Calculated properties

monoclinic La₂MnNiO₆, neutral O self-interstitial, supercell of 40 atoms by AM05 -> cell spin magnetic moment 20 μB, largest local spin magnetic moment μ_spin 2.711 μB
In₂Al₃P₄Sb (space group Cm, No. 8) by HSE06 -> calculated bandgap 1.77 eV
Sn₃PtS₆Se₂ (space group P3m1, No. 156), P dopant on a Se site (next to 3 Pt), 1 of 6 replaced by r2SCAN -> cell spin magnetic moment 1 μB, largest local spin magnetic moment μ_spin 0.267 μB
Hf₂TaRu(110) slab (space group P4/mmm, No. 123), t_film = 4.5 Å by HSE06 (remark: doubtful: it includes the strain energy of another functional's geometry) -> surface energy 2.00 J/m²
CdHg3SeS3 (space group R3m) by Stillinger-Weber (force field) -> V/N 25.8 Å³/atom
Ti3InAl2 (space group P4/mmm), Nb substituting for Ti (next to 8 Al and 4 Ti), 1 in 12 by r2SCAN+SOC -> electronic density of states near the Fermi level (within about 0.4 eV) 0.742 states/eV per atom
Ti₅VN₃ (space group Cmmm, No. 65), C dopant on a N site (site 4 of 4), 1 of 12 replaced by SOGGA11 -> substitutional energy 1.49 eV
ZrNiSi(001) slab (space group P4/nmm, No. 129), t_film = 19.0 Å by r2SCAN+rVV10 -> surface energy 2.02 J/m²